Simulation summary

When NF3 adsorbed on bare NiAl(110) (coverage 1.08 per nm², intact) is calculated with rev-vdW-DF2 (remark: the same calculation in r2SCAN+rVV10 missed its lab check; at best metastable, as a reacted form is lower in r2SCAN+rVV10), the E<sub>slab</sub>+ads − E<sub>slab</sub> − E<sub>ads</sub>,free is -0.13 eV.

We ran r2SCAN+rVV10//rev-vdW-DF2 on IrF<sub>6</sub>(a) → IrF<sub>5</sub>(a) + F(a) on the Ir(111) surface with a preadsorbed fluorine density of 9.7 atoms/nm² (supercell area of 1.03 nm²) (remark: the same calculation in rev-vdW-DF2 missed its lab check on clean surfaces' barriers) and found that its forward activation barrier from the adsorbed reactant is 0.61 eV, its transition-state energy referenced to the vapour-phase reactant is -2.29 eV and its TS energy shift, covered minus clean surface, gas-referenced is 0.47 eV.

When H2 adsorbed on Si(100)-(2×1), with one OH and one H on each dimer, and every OH on the same side of the row (coverage 0.85 per nm², intact) is calculated with HSE06-D3//r2SCAN+rVV10 (remark: not checked against measurements), the E<sub>slab</sub>+ads − E<sub>slab</sub> − E<sub>ads</sub>,free is -0.09 eV.

We ran r2SCAN+rVV10 on N-doped Pca2₁ ZrO<sub>2</sub> with N substituting on 6.25% of the anion sublattice and compensating O vacancies on 3.12% of O sites (fully relaxed Zr<sub>32</sub>O<sub>58</sub>N<sub>4</sub> supercell, single-domain, x_1 along the long axis and x_3 along P, with P referenced to fluorite) (remark: not checked against measurements; the polar phase is strongly distorted; a more distorted form of the stress-free polar phase is lower) and found that its piezoelectric charge coefficient (d33) is -0.1 pm/V, its piezoelectric charge coefficient (d31) is -0.4 pm/V, its piezoelectric charge coefficient (d32) is -2.0 pm/V, its piezoelectric charge coefficient (d15) is 1.4 pm/V, its piezoelectric charge coefficient (d24) is 13.9 pm/V and its d33,f (clamped film, along c) is -0.94 pm/V.

We ran PW6B95-D3(BJ)//ωB97X-D3(BJ) on the reactant adduct in the vapor-phase ligand-exchange step SiH<sub>3</sub>N(CH<sub>3</sub>)<sub>2</sub> + BH<sub>3</sub> → SiH<sub>4</sub> + BH<sub>2</sub>N(CH<sub>3</sub>)<sub>2</sub> (singlet state) (remark: not checked against measurements) and found that its ΔH(298 K) relative to separated reactants is -129.9 kJ mol⁻¹.

We ran HSE06 on r2SCAN geometries on a Zn atom (bonded to 4 O; to 3 O without the defect; 2.39 Å from the defect) at interstitial H (charge +1; as a hydroxyl; nearest metals Zn at 2.4 Å, In at 2.4 Å, Zn at 2.6 Å, Ga at 2.7 Å and Zn at 2.9 Å) in amorphous In-Ga-Zn oxide (In:Ga:Zn = 2:2:1) (remark: such values missed their lab check; a learned potential made the glass) and found that its zinc-67 quadrupolar coupling C_Q is 23.3 MHz.

We ran DFT (r2SCAN) on interstitial hydrogen in amorphous gallium zinc oxide (Ga:Zn = 1:5) (charge +1 (hydroxyl), O–Zn bond lengths 1.95 and 2.00 Å, H to next O 1.89 Å) (remark: a learned potential made the glass; this method's wavenumbers just missed their lab check) and found that its O-H stretching frequency in the harmonic approximation is 3386 1/cm, its O–H bond distance is 0.983 Å and its Bader net charge on hydrogen is 0.62 e.

When tantalum-vacancy-assisted migration of tantalum-site magnesium in WC-type tantalum nitride (path: the lowest for long-range travel within one plane) is calculated with DFT (r2SCAN) (remark: not checked against measurements), the barrier height for migration is 3.34 eV, the migration volume ΔV<sub>m</sub> = ∂E<sub>m</sub>/∂P is 0.2 Å³, the biaxial strain sensitivity of the activation energy for migration, (001) plane, tension positive is -32 meV/%, the lower limit over orientations of the slope of hopping barrier versus tensile strain, uniaxial loading along [100] is -41 meV/% and the max. dE_m/dε over orientations (uniaxial stress ∥ [100], tensile ε > 0) is 39 meV/%.

We ran DFT (r2SCAN) on a substrate-free layer, 0.66 nm thick, parallel to the (100) plane of CoSi (cobalt monosilicide) (P2<sub>1</sub>3) (thickness 12 atomic layers, each face terminated by Co and Si and cut 0.87 Å above the subsurface Co/Si layer, ordered F adatoms on the top face only, areal density 5.2 nm⁻²) (remark: magnetic here, unlike the bulk, perhaps spuriously) and found that its F height above the topmost atom of the film is 1.59 Å and its shortest F(ads)–Si interatomic distance is 1.63 Å.

We ran r2SCAN+rVV10 on Be-doped monoclinic Hf<sub>0.5</sub>Zr<sub>0.5</sub>O<sub>2</sub> (P21/c) with Be on 3.12% of cation sites and charge-compensating vacancies on 1.56% of O sites (stress-free, Zr<sub>16</sub>Hf<sub>15</sub>BeO<sub>63</sub> SQS supercell, one configuration) and found that its effective coordination number of Be is 3.0, its mean bond length at Be sites is 1.573 Å, its effective coordination number of Hf is 6.6, its mean bond length at Hf sites is 2.123 Å, its effective coordination number of Zr is 6.6 and its mean bond length at Zr sites is 2.136 Å.

When the reaction Ti(N(CH3)2)(Cp)* → Ti(Cp)* + N(CH3)2* on Al-terminated Al3Ti(110) is calculated with r2SCAN+rVV10//rev-vdW-DF2 (remark: this method puts whole depositions too far uphill), the reaction energy with each species adsorbed separately is -0.24 eV.

We ran harmonic transition-state theory on optB88-vdW//rev-vdW-DF2 on PtCl₂(CO)₂_ads + SiCl₃_ads → PtCl(CO)₂_ads + SiCl₄_ads over PtSi(011) with Si termination (cell axes b < a < c) (remark: the same calculation in rev-vdW-DF2 missed its lab check on barriers; a bond is so stretched that an adsorbate may be little more than its pieces; further bonds break past the saddle) and found that its log10(k<sub>rev</sub>/s⁻¹) at 300 °C, per site at unit coverages is 9.7.

We ran HSE06+rVV10 on r2SCAN+rVV10 geometries on Zr adatom on a free-standing 1T-HfS<sub>2</sub> monolayer with a nearest-neighbour S divacancy across the layer, one vacancy in the top and one in the bottom face (remark: not checked against measurements; a trap on the path costs more to leave) and found that its energy barrier for passing through the monolayer from the landing site is 2.15 eV.

When the gas-phase abstraction MoOCl3 + CH3 → MoOCl2 + CH3Cl is calculated with ωB97M-V//ωB97X-D3(BJ) (remark: this method missed its lab check on activation energies), the enthalpy of activation at 298 K (triplet pathway, from separated reactants) is 30.3 kJ mol⁻¹.

When a C atom (bonded to H and 2 C) of intact adsorbed RuCp2 on clean W(110) surface (surface coverage 0.88 nm⁻²) is calculated with PBEsol ΔSCF on r2SCAN+rVV10 geometries (remark: not checked against measurements; partly dissociated, with a bond stretched by over 18%), the C 1s XPS chemical shift vs. C bonded to H, 2 C and Ru in RuCp2 vapor with the work function of the adsorbate-free surface added is -0.94 eV.

When the reaction Si-O + HBr → Si-Br + H-O of one molecule with one Si-O bond in a-SiO<sub>2</sub> (at a typical Si–O–Si linkage of 165°, breaking bond 1.6 Å, target Si bonded to 4 O, leaving O to 2 Si) is calculated with transition-state theory on r2SCAN+rVV10 (remark: not checked against measurements; a learned potential made the glass; the attacked bond doesn't fully break; no tunnelling or back reaction), the log₁₀ A (pre-exponential factor A in s⁻¹, with zero-point correction, 25 °C) is 10.8, the base-10 logarithm of the unimolecular rate constant in s⁻¹ for reaction of the pre-reactive complex at 400 °C is -5.1, the common logarithm of the rate per bond in s⁻¹ at sorption equilibrium with 1 bar of gas at 400 °C is -8.9, the log₁₀ A (pre-exponential factor A in s⁻¹, with zero-point correction, 400 °C) is 11.5, the base-10 logarithm of the unimolecular rate constant in s⁻¹ for reaction of the pre-reactive complex at 900 °C is 2.2 and the common logarithm of the rate per bond in s⁻¹ at sorption equilibrium with 1 bar of gas at 900 °C is -2.7.

When the Cl⁻ + TiOCl⁺ ion-pair channel of gas-phase TiOCl<sub>2</sub> under electron impact is calculated with ωB97M-V//ωB97X-D3(BJ) (remark: not checked against measurements), the E<sub>th</sub> (thermochemical, 0 K) is 8.99 eV.

When AlEt3 adsorbed on bare Mo(110) (adsorbed as the whole molecule, 0.89 per square nanometre) is calculated with vdW-DF2 (remark: the same calculation in r2SCAN+rVV10 missed its lab check; counts from the monomer, though the vapour can be largely dimers; at best metastable, as a reacted form is lower in r2SCAN+rVV10), the E<sub>slab</sub>+ads − E<sub>slab</sub> − E<sub>ads</sub>,free is -1.12 eV.

We ran DFT (PBEsol) on a rocksalt-structured SrO/BaO superlattice with (001) interfaces (2 and 1 cation planes in turn, stress-free, space group I4/mmm, pseudocubic axes a ≤ b, single domain at 0 K and fixed strain) (remark: not checked against measurements) and found that its average total (electronic + ionic) dielectric constant is 42.8, its out-of-plane ε<sub>s</sub> is 61.6, its static dielectric constant along a is 33.3, its b-axis static dielectric constant is 33.3 and its static k value in the c direction is 61.6.

We ran DFT (r2SCAN) on an O atom (bonded to 2 In and 2 Zn; 3.70 Å from the defect) at an O vacancy holding one H (charge +1; as H on metal; the missing O was bonded to 2 In and 2 Zn; nearest metals In at 2.0 Å, Zn at 2.2 Å, In at 2.2 Å, Zn at 2.3 Å and Ga at 3.4 Å) in amorphous InGaZnO4 of low density (5.24 g/cm³) (remark: such values missed their lab check; a learned potential made the glass) and found that its ¹⁷O QCC (C_Q) is 2.50 MHz and its η (EFG) is 0.89.

We ran optB88-vdW//rev-vdW-DF2 on *SiCl<sub>2</sub>I<sub>2</sub> → *SiClI<sub>2</sub> + *Cl on Mo<sub>3</sub>Si(110) (Si-terminated) (remark: the same calculation in rev-vdW-DF2 missed its lab check; the barrier may be too low, as DFT didn't follow the whole path) and found that its forward activation barrier from the adsorbed reactant is 0.37 eV and its transition-state energy referenced to the vapour-phase reactant is -1.80 eV.

When vapor-phase Si(CF<sub>3</sub>) splitting into one silicon atom and CF<sub>3</sub> is calculated with B2GP-PLYP-D3(BJ)//ωB97X-D3(BJ) (remark: not checked against measurements), the bond strength (BDE, 0 K) is 2.75 eV.

When oxygen vacancy in amorphous indium–gallium–zinc oxide (In:Ga:Zn atomic ratio 3:1:2) (number of atoms: 168, sample index: 1) is calculated with HSE06 (relaxed in HSE06) + transition-state theory with r2SCAN prefactors (remark: a learned potential made the glass; not checked against measurements; corrected for the glass's own relaxation), the log10 of the defect diffusion coefficient in cm²/s for charge state +2 at 100 °C is -19.2, the log10 of the defect diffusion coefficient in cm²/s for charge state +2 at 200 °C is -15.4, the log10 of the defect diffusion coefficient in cm²/s for charge state +2 at 300 °C is -12.9 and the log10 of the defect diffusion coefficient in cm²/s for charge state +2 at 400 °C is -11.1.

We ran DFT (r2SCAN) on the zinc vacancy (V<sub>Zn</sub>) in B4 zinc oxide (μ<sub>tot</sub>(q = -1) = 1 μB, μ<sub>tot</sub>(q = -2) = 0 μB) (remark: this method missed its lab check) and found that its (1-/2-) defect level above the top of the valence band is 0.58 eV and its (1-/2-) defect level below the bottom of the conduction band is 0.67 eV.

When the gas-phase protolysis Rh(acac)(cod) + N2H4 → Rh(NH2NH)(cod) + Hacac (Hacac: acetylacetone (enol), acac: acetylacetonate, cod: 1,5-cyclooctadiene) is calculated with ωB97X-D3(BJ), the ΔS‡(298 K, 1 bar) relative to separated reactants on the singlet surface is -170.7 J/(mol K) and the ZPE(TS) − ΣZPE(isolated reactants) for the singlet path is -6.4 kJ mol⁻¹.

When a surface Ti atom (bonded to 5 N, and to O of the adsorbate; level with the adsorbate-free surface's top heavy atom; one of 2 alike) beside reacted HCOOH (split into CHO2 (on Ti) and H (on N)) on TiN(100) (clean surface) (surface coverage 0.86 nm⁻²) is calculated with PBEsol ΔSCF on r2SCAN+rVV10 geometries (remark: its lab check passed, but had no case like this; other products may be lower), the E<sub>B</sub>(Ti 2p3/2) − E<sub>B</sub>(substrate Ti 2p3/2) is 0.20 eV.

We ran optB88-vdW//r2SCAN+rVV10 on the reaction Mo(CO)6 → Mo(CO)5* + CO at a full inhibitor layer of benzotriazole (bound by benzotriazole + OH* → C6H4N3* + H2O; 3.6 per nm²) on a-Al<sub>2</sub>O<sub>3</sub> with an OH site density of 7.2 sites/nm² (surface cell area 1.11 nm²) (remark: not checked against measurements; from a constrained structure, not a true saddle; one patch of a glass that a learned potential made; the slab has a lower form) and found that its transition-state energy referenced to the reactants at infinite separation is 5.24 eV and its E<sub>a</sub> from the adsorbed state is 5.99 eV.

We ran ωB97X-D3(BJ) on gaseous AsCl2(NEtMe)⁻ (doublet, anion of: dichloro(ethylmethylamino)arsine) and found that its most positive spin population of an individual chlorine atom from Hirshfeld analysis is 0.07 and its Hirshfeld spin on the ethylmethylamide ligand is 0.14.

When a lithium-on-gallium substitution paired with hydrogen in an interstitial position (Li<sub>Ga</sub>–H<sub>i</sub>) in monoclinic gallium oxide (most stable geometry for each charge state) is calculated with DD-r2SCAN (remark: not checked against measurements), the relaxation volume at charge -1, Fermi level at the top of the valence band is 1.5 Å³, the relaxation volume (charge state -1, electron reservoir at the CBM) is -5.7 Å³, the change in formation energy per unit tensile biaxial strain in the (001) plane for charge state -1 with the Fermi level at the valence band maximum is -55 meV/% and the strain derivative of the defect formation energy under uniaxial tension along [100], charge state -1, Fermi level at the VBM is -35 meV/%.

When a pair of neutral Be and Cr atoms in vacuum (lowest-energy state found, with respect to the isolated atoms) is calculated with scalar-relativistic r2SCAN (remark: not checked against measurements), the interaction potential at an internuclear distance of 0.07 Å is 12037.2 eV, the interaction potential at an internuclear distance of 0.1 Å is 7093.4 eV, the interaction potential at an internuclear distance of 0.125 Å is 4986.5 eV, the interaction potential at an internuclear distance of 0.15 Å is 3682.0 eV, the interaction potential at an internuclear distance of 0.2 Å is 2177.7 eV and the interaction potential at an internuclear distance of 0.25 Å is 1366.8 eV.

When F interstitial in amorphous In-Ga-Zn-O (In:Ga:Zn = 3:1:1) (site where it relaxes to a fluoride ion in the -1 charge state, d(F–In) = 2.24, 2.43, 2.49 Å, E<sub>F</sub> = E<sub>C</sub>, μ_F = ½E(F<sub>2</sub>)) is calculated with DFT (r2SCAN) (remark: a learned potential made the glass; not checked against measurements; one site in one model), the energy required to form the defect in charge state -1 is -2.94 eV.

We ran ωB97M-V without VV10//ωB97X-D3(BJ) on gaseous NHCl (name: chlorohydridonitrogen) (remark: not checked against measurements) and found that its average static electronic dipole polarizability is 3.80 Å³.